Compound & System & Functional & Remark & Soft-mode frequency along a [cm-1] & Soft-mode frequency along b [cm-1] & Soft-mode frequency along c [cm-1] & Soft-mode share of the ionic permittivity along a & Soft-mode share of the ionic permittivity along b & Soft-mode share of the ionic permittivity along c \\
\hline
SrTiO₃ (perovskite, 4 f.u. cell, 1 La in place of Sr, 1 Al in place of Ti) & minimum-energy configuration among those tried, (001) film, biaxial strain ε∥ = +1%, SG P1, apc ≤ bpc & r2SCAN+rVV10 & this method missed its lab check; for one orientation of the dopants; the cell is polar, so this may be a frozen ferroelectric's response; r2SCAN+rVV10 missed a lab check of how strain shifts anatase's soft mode; omits the quantum motion that keeps real SrTiO3 non-polar & 57 & 37 & 159 & 0.23 & 0.10 & 0.10 \\
Al-doped rutile TiO₂ with 2 Al replacing Ti and 1 O vacancy per 8 formula units & epitaxial (101) film at 50% of the coherent strain on MoO₂, lowest in energy of the configurations tested, P1, referred to ideal rutile axes & LDA & the same calculation in r2SCAN+rVV10 missed its lab check; r2SCAN+rVV10 missed a lab check of how strain shifts anatase's soft mode; undoped rutile TiO2 comes out much too soft & 278 & 248 & 132 & 0.22 & 0.13 & 0.51 \\
Sr₅Ti₄O₁₃ (Ruddlesden-Popper) & (001) film clamped to the lattice of SrMoO3, space group Cmc21, the ideal Ruddlesden-Popper cell's axes a ≤ b & LDA & the same calculation in r2SCAN+rVV10 missed its lab check; the cell is polar, so this may be a frozen ferroelectric's response; r2SCAN+rVV10 missed a lab check of how strain shifts anatase's soft mode & 50 & 50 & 176 & 0.14 & 0.14 & 0.13 \\
anatase polymorph of TiO₂ with 2 Al and 1 Mo incorporated substitutionally at Ti sites for every 8 formula units & lowest-energy configuration found, zero stress, space group Cm, ideal anatase axes with a ≤ b & LDA & the same calculation in r2SCAN+rVV10 missed its lab check & 211 & 318 & 258 & 0.23 & 0.19 & 0.17 \\
Ca₂TiO₄ (Ruddlesden-Popper) & film with +2% equibiaxial strain in the (001) plane, P42/ncm symmetry, Ruddlesden-Popper prototype cell axes, a ≤ b & PBEsol & the same calculation in r2SCAN+rVV10 missed its lab check; r2SCAN+rVV10 missed a lab check of how strain shifts anatase's soft mode & 50 & 50 & 180 & 0.85 & 0.85 & 0.15 \\
anatase TiO₂:Ba (2 Ba replacing Ti, 2 O vacancies, 8-formula-unit cell) & lowest-energy config. found, stress = 0, SG P1̄, ideal anatase axes, a ≤ b & LDA & the same calculation in r2SCAN+rVV10 missed its lab check; the anatase cell is probably only metastable & 197 & 93 & 40 & 0.14 & 0.26 & 0.10 \\
perovskite phase of SrTiO₃ & (110) film clamped to the lattice of SrNbO3, space group Cc, pseudocubic axes a ≤ b & r2SCAN+rVV10 & this method missed its lab check; the cell is polar, so this may be a frozen ferroelectric's response; r2SCAN+rVV10 missed a lab check of how strain shifts anatase's soft mode; omits the quantum motion that keeps real SrTiO3 non-polar & 114 & 114 & 66 & 0.24 & 0.24 & 0.27 \\
anatase TiO2 with 5 Hf for Ti in 8 formula units & one quasi-random cell, stress-free, space group P2, the ideal anatase cell's axes a ≤ b & r2SCAN+rVV10 & this method missed its lab check & 251 & 251 & 309 & 0.14 & 0.14 & 0.46 \\